Calculated properties

Within HSE06, P at the C position paired with vanadium at the Si position in 4H-silicon carbide (4H polytype, charge 0, spin 1, on the quasi-cubic site of C and the quasi-cubic site of Si, about C3v symmetry, nucleus: V with 4 C at 1.99 to 2.47 Å and 1 P at 2.28 Å, part of the defect and with the most spin) (remark: not checked against measurements) is found to have a CQ(⁵¹V) of 1.37 MHz and a quadrupolar asymmetry parameter ηQ of 0.00.